First-principles data

Within r2SCAN, aluminum diffusing interstitially in CuAu-I ordered InGaAs$_2$ (an ordered alloy, path: the lowest for long-range travel within one plane, charge +3) (remark: not checked against measurements) is found to have a lowest principal value of the saddle's elastic dipole less the ground state's orientation average (positive if it expands the crystal) of -3.5 eV, a middle principal value of the saddle's elastic dipole less the ground state's orientation average (positive if it expands the crystal) of -2.5 eV and a highest principal value of the saddle's elastic dipole less the ground state's orientation average (positive if it expands the crystal) of -2.2 eV. Cl migration by the vacancy mechanism in theta-Al2O3 (C2/m) (path: the lowest for long-range travel along one line, on O's site, paired with a vacancy of O, charge +3) was studied in r2SCAN (remark: not checked against measurements), where its lowest principal value of the saddle's elastic dipole less the ground state's orientation average (positive if it expands the crystal) equals -13.2 eV, its middle principal value of the saddle's elastic dipole less the ground state's orientation average (positive if it expands the crystal) equals 7.3 eV and its highest principal value of the saddle's elastic dipole less the ground state's orientation average (positive if it expands the crystal) equals 15.0 eV. Sulfur diffusing interstitially in 2H-AlN (path: the lowest for long-range travel, charge 0) was studied in r2SCAN (remark: not checked against measurements), where its lowest principal value of the saddle's elastic dipole less the ground state's orientation average (positive if it expands the crystal) equals -4.7 eV, its middle principal value of the saddle's elastic dipole less the ground state's orientation average (positive if it expands the crystal) equals -2.2 eV and its highest principal value of the saddle's elastic dipole less the ground state's orientation average (positive if it expands the crystal) equals 10.1 eV. Indium diffusing interstitially in B4 ZnO (path: the lowest for long-range travel within one plane, charge +3) was studied in PBEsol (remark: depends on the cell's size; not checked against measurements), where its lowest principal value of the saddle's elastic dipole less the ground state's orientation average (positive if it expands the crystal) equals -2.5 eV, its middle principal value of the saddle's elastic dipole less the ground state's orientation average (positive if it expands the crystal) equals -0.5 eV and its highest principal value of the saddle's elastic dipole less the ground state's orientation average (positive if it expands the crystal) equals 2.8 eV. Diffusion of copper-site titanium via copper vacancies in cubic Cu (Fm$\bar{3}$m) (path: the lowest for long-range travel) was studied in r2SCAN (remark: a rival form or path lies close; the same calculation in PBEsol missed its lab check), where its lowest principal value of the saddle's elastic dipole less the ground state's orientation average (positive if it expands the crystal) equals -1.2 eV, its middle principal value of the saddle's elastic dipole less the ground state's orientation average (positive if it expands the crystal) equals 1.0 eV and its highest principal value of the saddle's elastic dipole less the ground state's orientation average (positive if it expands the crystal) equals 6.3 eV. Helium diffusing interstitially in diamond (C) (path: the lowest for long-range travel, charge 0) was studied in PBEsol (remark: the same calculation in r2SCAN missed its lab check), where its lowest principal value of the saddle's elastic dipole less the ground state's orientation average (positive if it expands the crystal) equals -13.0 eV, its middle principal value of the saddle's elastic dipole less the ground state's orientation average (positive if it expands the crystal) equals 11.0 eV and its highest principal value of the saddle's elastic dipole less the ground state's orientation average (positive if it expands the crystal) equals 11.0 eV. Within HSE06, C migration by the interstitial mechanism in cubic Y2O3 (Ia-3) (path: the lowest for long-range travel, charge +4) (remark: a rival form or path lies close; not checked against measurements) is found to have a lowest principal value of the saddle's elastic dipole less the ground state's orientation average (positive if it expands the crystal) of -10.2 eV, a middle principal value of the saddle's elastic dipole less the ground state's orientation average (positive if it expands the crystal) of 1.0 eV and a highest principal value of the saddle's elastic dipole less the ground state's orientation average (positive if it expands the crystal) of 2.1 eV. Within PBEsol, gold diffusing interstitially in cubic In$_2$O$_3$ (path: the lowest for long-range travel, charge +3) (remark: not checked against measurements) is found to have a lowest principal value of the saddle's elastic dipole less the ground state's orientation average (positive if it expands the crystal) of -5.9 eV, a middle principal value of the saddle's elastic dipole less the ground state's orientation average (positive if it expands the crystal) of 2.1 eV and a highest principal value of the saddle's elastic dipole less the ground state's orientation average (positive if it expands the crystal) of 4.4 eV. Within r2SCAN, lanthanum diffusing interstitially in baddeleyite (ZrO$_2$) (path: the lowest for long-range travel along one line, charge +3) (remark: a rival form or path lies close; not checked against measurements) is found to have a lowest principal value of the saddle's elastic dipole less the ground state's orientation average (positive if it expands the crystal) of -13.4 eV, a middle principal value of the saddle's elastic dipole less the ground state's orientation average (positive if it expands the crystal) of -9.4 eV and a highest principal value of the saddle's elastic dipole less the ground state's orientation average (positive if it expands the crystal) of 1.1 eV. Within PBEsol, Mn migration by the interstitial mechanism in wurtzite GaN (P63mc) (path: the lowest for long-range travel within one plane, charge +2) (remark: a rival form or path lies close; the supercell may bias an open shell's anisotropy; not checked against measurements) is found to have a lowest principal value of the saddle's elastic dipole less the ground state's orientation average (positive if it expands the crystal) of -0.4 eV, a middle principal value of the saddle's elastic dipole less the ground state's orientation average (positive if it expands the crystal) of 0.9 eV and a highest principal value of the saddle's elastic dipole less the ground state's orientation average (positive if it expands the crystal) of 14.3 eV. Silver diffusing interstitially in orthorhombic HfO$_2$ (Pca2$_1$) (path: the lowest for long-range travel along one line, charge +1) was studied in PBEsol (remark: a rival form or path lies close; not checked against measurements), where its lowest principal value of the saddle's elastic dipole less the ground state's orientation average (positive if it expands the crystal) equals -6.1 eV, its middle principal value of the saddle's elastic dipole less the ground state's orientation average (positive if it expands the crystal) equals 1.2 eV and its highest principal value of the saddle's elastic dipole less the ground state's orientation average (positive if it expands the crystal) equals 13.9 eV. Silver diffusing interstitially in 3C-SiC (F$\bar{4}$3m) (path: the lowest for long-range travel, charge +1) was studied in r2SCAN (remark: a rival form or path lies close; not checked against measurements), where its lowest principal value of the saddle's elastic dipole less the ground state's orientation average (positive if it expands the crystal) equals -12.4 eV, its middle principal value of the saddle's elastic dipole less the ground state's orientation average (positive if it expands the crystal) equals -4.9 eV and its highest principal value of the saddle's elastic dipole less the ground state's orientation average (positive if it expands the crystal) equals 21.0 eV. Ga migration by the interstitial mechanism in HfSiO4 (I41/amd) (path: the lowest for long-range travel along one line, charge +1) was studied in PBEsol (remark: not checked against measurements), where its lowest principal value of the saddle's elastic dipole less the ground state's orientation average (positive if it expands the crystal) equals -0.5 eV, its middle principal value of the saddle's elastic dipole less the ground state's orientation average (positive if it expands the crystal) equals -0.2 eV and its highest principal value of the saddle's elastic dipole less the ground state's orientation average (positive if it expands the crystal) equals 4.7 eV. Within RPBE, diffusion of titanium-site ruthenium via titanium vacancies in C54 TiSi$_2$ (Fddd) (path: the lowest for long-range travel along one line) (remark: a rival form or path lies close; not checked against measurements) is found to have a lowest principal value of the saddle's elastic dipole less the ground state's orientation average (positive if it expands the crystal) of -0.7 eV, a middle principal value of the saddle's elastic dipole less the ground state's orientation average (positive if it expands the crystal) of 9.4 eV and a highest principal value of the saddle's elastic dipole less the ground state's orientation average (positive if it expands the crystal) of 16.7 eV. Within PBEsol, hydrogen diffusing interstitially in cuprite (Cu$_2$O) (path: the lowest for long-range travel, charge +1) (remark: not checked against measurements) is found to have a lowest principal value of the saddle's elastic dipole less the ground state's orientation average (positive if it expands the crystal) of 0.6 eV, a middle principal value of the saddle's elastic dipole less the ground state's orientation average (positive if it expands the crystal) of 1.3 eV and a highest principal value of the saddle's elastic dipole less the ground state's orientation average (positive if it expands the crystal) of 1.3 eV. Oxygen diffusing interstitially in cubic BAs (path: the lowest for long-range travel, charge 0) was studied in HSE06 (remark: not checked against measurements), where its lowest principal value of the saddle's elastic dipole less the ground state's orientation average (positive if it expands the crystal) equals -18.3 eV, its middle principal value of the saddle's elastic dipole less the ground state's orientation average (positive if it expands the crystal) equals -0.9 eV and its highest principal value of the saddle's elastic dipole less the ground state's orientation average (positive if it expands the crystal) equals 13.3 eV. Within PBEsol, In migration by the interstitial mechanism in Si2N2O (Cmc21) (path: the lowest for long-range travel along one line, charge +1) (remark: not checked against measurements) is found to have a lowest principal value of the saddle's elastic dipole less the ground state's orientation average (positive if it expands the crystal) of -4.4 eV, a middle principal value of the saddle's elastic dipole less the ground state's orientation average (positive if it expands the crystal) of 0.1 eV and a highest principal value of the saddle's elastic dipole less the ground state's orientation average (positive if it expands the crystal) of 7.7 eV. Copper diffusing interstitially in cubic GaP (path: the lowest for long-range travel, charge +1) was studied in PBEsol (remark: not checked against measurements), where its lowest principal value of the saddle's elastic dipole less the ground state's orientation average (positive if it expands the crystal) equals -0.8 eV, its middle principal value of the saddle's elastic dipole less the ground state's orientation average (positive if it expands the crystal) equals -0.3 eV and its highest principal value of the saddle's elastic dipole less the ground state's orientation average (positive if it expands the crystal) equals 0.0 eV. Within RPBE, diffusion of nickel-site gallium via nickel vacancies in MnP-type NiSi (Pnma) (path: the lowest for long-range travel along one line) (remark: a rival form or path lies close; not checked against measurements) is found to have a lowest principal value of the saddle's elastic dipole less the ground state's orientation average (positive if it expands the crystal) of 1.5 eV, a middle principal value of the saddle's elastic dipole less the ground state's orientation average (positive if it expands the crystal) of 7.7 eV and a highest principal value of the saddle's elastic dipole less the ground state's orientation average (positive if it expands the crystal) of 12.2 eV. Fluorine diffusing interstitially in argutite (GeO$_2$) (path: the lowest for long-range travel along one line, charge -1) was studied in PBEsol (remark: a rival form or path lies close; not checked against measurements), where its lowest principal value of the saddle's elastic dipole less the ground state's orientation average (positive if it expands the crystal) equals -1.3 eV, its middle principal value of the saddle's elastic dipole less the ground state's orientation average (positive if it expands the crystal) equals 1.9 eV and its highest principal value of the saddle's elastic dipole less the ground state's orientation average (positive if it expands the crystal) equals 4.6 eV. Diffusion of iridium-site aluminum via iridium vacancies in fcc Ir (path: the lowest for long-range travel) was studied in PBEsol (remark: this method missed its lab check), where its lowest principal value of the saddle's elastic dipole less the ground state's orientation average (positive if it expands the crystal) equals -2.4 eV, its middle principal value of the saddle's elastic dipole less the ground state's orientation average (positive if it expands the crystal) equals 2.8 eV and its highest principal value of the saddle's elastic dipole less the ground state's orientation average (positive if it expands the crystal) equals 15.2 eV. Tin diffusing interstitially in monoclinic Ga$_2$O$_3$ (path: the lowest for long-range travel along one line, charge +2) was studied in HSE06 (remark: a rival form or path lies close; not checked against measurements), where its lowest principal value of the saddle's elastic dipole less the ground state's orientation average (positive if it expands the crystal) equals -10.4 eV, its middle principal value of the saddle's elastic dipole less the ground state's orientation average (positive if it expands the crystal) equals 4.8 eV and its highest principal value of the saddle's elastic dipole less the ground state's orientation average (positive if it expands the crystal) equals 11.2 eV. Magnesium diffusing interstitially in cubic BN (F$\bar{4}$3m) (path: the lowest for long-range travel, charge +2) was studied in PBEsol (remark: not checked against measurements), where its lowest principal value of the saddle's elastic dipole less the ground state's orientation average (positive if it expands the crystal) equals -18.5 eV, its middle principal value of the saddle's elastic dipole less the ground state's orientation average (positive if it expands the crystal) equals 21.7 eV and its highest principal value of the saddle's elastic dipole less the ground state's orientation average (positive if it expands the crystal) equals 21.7 eV. Phosphorus diffusing interstitially in zincblende SiGe (an ordered alloy, path: the lowest for long-range travel, charge -1) was studied in HSE06 (remark: a rival form or path lies close; not checked against measurements), where its lowest principal value of the saddle's elastic dipole less the ground state's orientation average (positive if it expands the crystal) equals -8.3 eV, its middle principal value of the saddle's elastic dipole less the ground state's orientation average (positive if it expands the crystal) equals -3.0 eV and its highest principal value of the saddle's elastic dipole less the ground state's orientation average (positive if it expands the crystal) equals 11.9 eV. Within HSE06, silicon diffusing interstitially in zincblende GaAs (F$\bar{4}$3m) (path: the lowest for long-range travel, charge +2) (remark: the same calculation in r2SCAN missed its lab check) is found to have a lowest principal value of the saddle's elastic dipole less the ground state's orientation average (positive if it expands the crystal) of -8.0 eV, a middle principal value of the saddle's elastic dipole less the ground state's orientation average (positive if it expands the crystal) of -1.3 eV and a highest principal value of the saddle's elastic dipole less the ground state's orientation average (positive if it expands the crystal) of 14.3 eV. Within HSE06, lithium diffusing interstitially in bixbyite Sc$_2$O$_3$ (path: the lowest for long-range travel, charge +1) (remark: a rival form or path lies close; not checked against measurements) is found to have a lowest principal value of the saddle's elastic dipole less the ground state's orientation average (positive if it expands the crystal) of -4.6 eV, a middle principal value of the saddle's elastic dipole less the ground state's orientation average (positive if it expands the crystal) of 1.5 eV and a highest principal value of the saddle's elastic dipole less the ground state's orientation average (positive if it expands the crystal) of 3.1 eV. Diffusion of rhodium-site niobium via rhodium vacancies in fcc Rh (path: the lowest for long-range travel) was studied in PBEsol (remark: a rival form or path lies close; this method missed its lab check), where its lowest principal value of the saddle's elastic dipole less the ground state's orientation average (positive if it expands the crystal) equals -1.9 eV, its middle principal value of the saddle's elastic dipole less the ground state's orientation average (positive if it expands the crystal) equals 3.1 eV and its highest principal value of the saddle's elastic dipole less the ground state's orientation average (positive if it expands the crystal) equals 14.5 eV. Within RPBE, helium diffusing interstitially in hcp Co (P6$_3$/mmc) (path: the lowest for long-range travel) (remark: a rival form or path lies close; this method missed its lab check) is found to have a lowest principal value of the saddle's elastic dipole less the ground state's orientation average (positive if it expands the crystal) of -1.7 eV, a middle principal value of the saddle's elastic dipole less the ground state's orientation average (positive if it expands the crystal) of 0.1 eV and a highest principal value of the saddle's elastic dipole less the ground state's orientation average (positive if it expands the crystal) of 3.7 eV. Within RPBE, Ge migration by the vacancy mechanism in Nb (Im-3m) (path: the lowest for long-range travel, on Nb's site, paired with a vacancy of Nb) (remark: an unconfirmed saddle; the same calculation in PBEsol missed its lab check) is found to have a lowest principal value of the saddle's elastic dipole less the ground state's orientation average (positive if it expands the crystal) of 1.0 eV, a middle principal value of the saddle's elastic dipole less the ground state's orientation average (positive if it expands the crystal) of 3.1 eV and a highest principal value of the saddle's elastic dipole less the ground state's orientation average (positive if it expands the crystal) of 3.1 eV. Within PBEsol, diffusion of titanium-site silver via titanium vacancies in α-Ti (P6$_3$/mmc) (path: the lowest for long-range travel within one plane) (remark: a rival form or path lies close; this method missed its lab check) is found to have a lowest principal value of the saddle's elastic dipole less the ground state's orientation average (positive if it expands the crystal) of -4.5 eV, a middle principal value of the saddle's elastic dipole less the ground state's orientation average (positive if it expands the crystal) of -1.0 eV and a highest principal value of the saddle's elastic dipole less the ground state's orientation average (positive if it expands the crystal) of 7.1 eV. Diffusion of lanthanum-site yttrium via lanthanum vacancies in hexagonal La$_2$O$_3$ (path: the lowest for long-range travel within one plane, charge -3) was studied in HSE06 (remark: a rival form or path lies close; an unconfirmed saddle; not checked against measurements), where its lowest principal value of the saddle's elastic dipole less the ground state's orientation average (positive if it expands the crystal) equals 1.0 eV, its middle principal value of the saddle's elastic dipole less the ground state's orientation average (positive if it expands the crystal) equals 2.7 eV and its highest principal value of the saddle's elastic dipole less the ground state's orientation average (positive if it expands the crystal) equals 9.0 eV. Diffusion of titanium-site zirconium via titanium vacancies in delta-TiN (path: the lowest for long-range travel) was studied in r2SCAN (remark: not checked against measurements), where its lowest principal value of the saddle's elastic dipole less the ground state's orientation average (positive if it expands the crystal) equals -6.9 eV, its middle principal value of the saddle's elastic dipole less the ground state's orientation average (positive if it expands the crystal) equals -2.5 eV and its highest principal value of the saddle's elastic dipole less the ground state's orientation average (positive if it expands the crystal) equals 31.1 eV.